* V3MoN4 (space group P63/mmc), (10-14) surface: r²SCAN WF 3.85 eV
* (110)-oriented Be2NiCo surface (space group No. 225), spin-restricted: r²SCAN WF 5.03 eV
* (10-13)-oriented TcMo2 surface (space group No. 164): r²SCAN+rVV10 WF 4.54 eV
* (110)-oriented L12 Au3Ag surface: r²SCAN WF 4.83 eV
* (103)-oriented Mo2PrSi2C surface (space group No. 123): r²SCAN WF 3.49 eV
* (100)-oriented Pd4Ti2CaSrSb4 surface (space group No. 82): r²SCAN WF 3.34 eV
* Y3C (space group Immm), (015) surface: r²SCAN+rVV10 WF 3.35 eV
* PdO2 (space group Pa-3), (100) surface: r²SCAN+rVV10 WF 6.87 eV
* CoNi2Si6 (space group Cmcm), (101) surface, no spin: PBEsol WF 4.92 eV
* (001)-oriented Re3Nb2Ta2 surface (space group No. 139): PBEsol WF 4.27 eV
* (109)-oriented SnNb2ZrH6 surface (space group No. 139): r²SCAN WF 4.14 eV
* (112)-oriented RhNiLiSb surface (space group No. 129), spin-restricted: PBEsol WF 4.16 eV